Simulation summary

| Compound | Space group | Case | Method | Remark | Result | experiment |
|---|---|---|---|---|---|---|
| LuNi2B2C | I4/mmm | - | r2SCAN meta-GGA | - | volume 10.4 Å³ per atom | - |
| RuIr$_3$O$_8$ | C2/m | oxygen-site nitrogen (N$_{O}$) (site 3 of 3), N doping level: 12.5% | DFT (PBE) | - | density of states within about 0.4 eV of the Fermi level 0.450 states/eV per atom | - |
| SiC | P3m1 | carbon-site phosphorus (P$_{C}$) (site 2 of 5), 1-in-20 replacement | PET-OMat-S (machine-learned potential) | - | substitution energy 1.78 eV | - |
| RuB$_2$ | Pmmn | neutral boron interstitial (B$_{i}$), 24-atom host supercell, B-rich regime | MACE-MPA-0 (machine-learned potential) | - | formation energy 2.12 eV | - |
| LaIrSi3 | I4mm | (100) surface, 6.4 Å film | DFT (PBE) | - | work function 3.82 eV | - |
| BiSbSe$_3$ | C2/m | 2D form, layer number N = 1 | HSE06 hybrid DFT | - | calculated band gap 1.43 eV | - |
| CoFe | Cmmm | (010) surface plane, 8.0 Å thick film | DFT (PBEsol) | - | mean distance to the nearest neighbour 2.386 Å; distance between the film's outermost nuclei 6.120 Å; shortest distance between two atoms 2.350 Å | - |
| Co$_3$Cu$_2$AgSn$_2$ | Pmm2 | - | DFT (PBE) | doubtful: it includes the strain energy of another functional's geometry | formation energy 0.16 eV per atom | - |
| TiTaAl$_6$ | Cmmm | subjected to +1.5% equibiaxial strain parallel to (001), a {110} plane of the underlying tetragonal lattice | DFT-LDA | - | lattice constant a 5.435 Å; lattice constant b 8.615 Å; lattice constant c 5.345 Å | - |
| NaCoF4 | Cmmm | O substituting for F (next to 1 Co), 12.5% O | HSE06 hybrid DFT | - | calculated gap between filled and empty levels 3.614 eV; net spin moment of the cell 7 μB; largest spin moment on one atom 3.294 μB | - |
| CuO | P42/mmc | (101) surface, 10.3 Å film | PBE+D3(BJ) | - | work function 5.45 eV | CuO (C2/c): work function = 5.34 eV (photoemission) |
| NiCdSn2 | P-3m1 | (10-10) surface, 3.7 Å film | vdW-DF2 | - | surface energy 0.53 J/m² | - |
| BaSrO2 | P4/mmm | (110) surface, 8.0 Å film | PBE0@PBE | - | ionization potential 4.58 eV | - |
| Ni$_6$GeAl | P4/mmm | - | DFT (PBE) | - | net magnetic moment 0.11 μB per atom | - |
| Ti$_2$MoAl | Fm$\bar{3}$m | (110) surface plane, 8.9 Å thick film | DFT-LDA | - | surface energy 2.41 J/m² | - |
| AuI | P4$_2$/ncm | 2D form, layer number N = 1 | PBE+D3(BJ) | - | calculated band gap 1.74 eV | - |
| O3-type NaCrS$_2$ | - | neutral vacancy on the sodium sublattice (V$_{Na}$), 28-atom cell, μ$_i$ = μ$_i$(pure element) | r2SCAN meta-GGA | - | formation energy 2.90 eV | - |
| PtRu$_2$GaAl$_2$ | Cmmm | (100) surface plane, 10.6 Å thick film | r2SCAN+rVV10+SOC | - | density of states at the Fermi level 0.396 states/eV per atom | - |
| Ge$_2$SiC | Cm | - | SCAN | - | density of states within about 0.4 eV of the Fermi level 0.060 states/eV per atom | - |
| Ta$_2$VC$_3$ | P$\bar{3}$m1 | - | DFT (PBE) | - | formation energy -0.57 eV per atom | - |
| Hf$_2$ZrC$_3$ | P$\bar{3}$m1 | (10$\bar{1}$0) surface plane, 11.3 Å thick film | PET-OMAD-S (machine-learned potential) | - | surface energy 3.88 J/m² | - |
| tetragonal ZrOS | - | (100) surface plane, 5.4 Å thick film | DFT (PBE) | - | surface energy 0.85 J/m² | - |
| GaAl5P6 | Cm | neutral Al vacancy (site 3 of 5), 36-atom cell | MS2 | - | net spin moment of the cell 3 μB; largest spin moment on one atom 0.238 μB | - |
| CdGeBr$_6$ | - | 2D form | DFT (PBEsol) | - | electron affinity 5.36 eV | - |
| Li$_7$Ag$_2$N$_3$ | R$\bar{3}$m | - | PET-MAD-S 1.6 (machine-learned potential) | - | elastic constant C44 23.42 GPa | - |
| Zr4CN3 | P4/mmm | neutral Zr vacancy (site 2 of 3), under +2.4% of biaxial strain in the (001) plane, 32-atom cell | DFT (PBEsol) | - | mean outward shift of the defect site's first shell of neighbours 0.096 Å; largest shift of a host atom 0.111 Å | - |
| InVO3 | Pnma | (001) surface, 7.8 Å film | DFT (PBEsol) | - | density of states within about 0.2 eV of the Fermi level 0.371 states/eV per atom; spin polarisation near the Fermi level 91.99 %; largest spin moment on one atom 1.304 μB | - |
| Zr$_2$CS MAX phase | P6$_3$/mmc | neutral vacancy on the sulfur sublattice (V$_{S}$), 32-atom cell, μ$_i$ = μ$_i$(pure element) | PET-OMAD-S (machine-learned potential) | - | formation energy 4.07 eV | - |
| PtPdSi$_4$ | R$\bar{3}$m | - | DFT (PBE) | - | formation energy -0.12 eV per atom | - |
| MnCoB$_4$ | Pmm2 | cobalt-site gallium (Ga$_{Co}$), 1-in-4 replacement | DFT (PBE) | doubtful: it includes the strain energy of another functional's geometry | substitution energy 3.30 eV | - |
| KNa$_5$Au$_2$O$_2$ | I4/mmm | - | DFT (PBE) | - | bulk modulus 34 GPa | - |
| MAX-phase Ti$_2$AlN | - | neutral nitrogen-on-aluminum antisite defect (N$_{Al}$), 32-atom cell, μ$_i$ = μ$_i$(pure element) | SevenNet-l3i5 (machine-learned potential) | - | formation energy 1.83 eV | - |